Computed values

AgGaNBr (R3m), (11-20) surface, 6.7 Å film by PET-MAD-S 1.6 (machine-learned potential) -> surface energy per unit area 0.44 J m⁻²
D022 TiAl₃(100) slab, t_film = 3.8 Å by DFT-LDA (remark: doubtful: it includes the strain energy of another functional's geometry) -> surface energy per unit area 2.12 J m⁻²
PdPtSbSn(112̄0) slab (No. 156), t_film = 8.2 Å by RPBE (remark: doubtful: it includes the strain energy of another functional's geometry) -> surface energy per unit area 0.70 J m⁻²
CuAu-type LiBi(110) slab, t_film = 9.4 Å by DFT-LDA (remark: doubtful: it includes the strain energy of another functional's geometry) -> surface energy per unit area 0.59 J m⁻²
Sn₆Ge₃PbSi₂(100) slab (No. 5), t_film = 19.9 Å by RPBE (remark: doubtful: it includes the strain energy of another functional's geometry) -> surface energy per unit area 0.66 J m⁻²
CdZn₃S₄(112̄0) slab (No. 156), t_film = 9.8 Å by PBE+D3(BJ) (remark: doubtful: it includes the strain energy of another functional's geometry) -> surface energy per unit area 0.66 J m⁻²
Ga₂AlP₂As(010) slab (No. 44), t_film = 7.8 Å by DFT (PBE) (remark: doubtful: it includes the strain energy of another functional's geometry) -> surface energy per unit area 0.72 J m⁻²
InGaP₂(112̄0) slab (No. 166), t_film = 3.8 Å by PET-OMat-S (machine-learned potential) -> surface energy per unit area 0.33 J m⁻²
W₂CoNi(110) slab (No. 47), t_film = 8.6 Å by DFT (PBE) (remark: doubtful: it includes the strain energy of another functional's geometry) -> surface energy per unit area 2.62 J m⁻²
B1 CsI(001) slab, t_film = 3.8 Å by PET-OMat-S (machine-learned potential) -> surface energy per unit area 0.08 J m⁻²
trigonal LiNbO₃(112̄0) slab, t_film = 5.1 Å by r2SCAN meta-GGA (remark: doubtful: it includes the strain energy of another functional's geometry) -> surface energy per unit area 1.01 J m⁻²
CoCuTe₄(001) slab (No. 14), t_film = 9.5 Å by DFT (PBEsol) -> surface energy per unit area 0.54 J m⁻²
CsCl-type RbI (Pm-3m), (110) surface, 9.2 Å film by PBE+D4 (remark: doubtful: it includes the strain energy of another functional's geometry) -> surface energy per unit area 0.18 J m⁻²
Ga2PAs (Pmc21), (110) surface, 3.4 Å film by PET-MAD-S 1.6+D3(BJ) (machine-learned potential) -> surface energy per unit area 0.65 J m⁻²
Nb2VSi6 (C222), (001) surface, 13.0 Å film by DFT (PBEsol) -> surface energy per unit area 2.42 J m⁻²
gamma-TiCu(001) slab (No. 129), t_film = 5.9 Å by DFT (PBE) -> surface energy per unit area 2.68 J m⁻²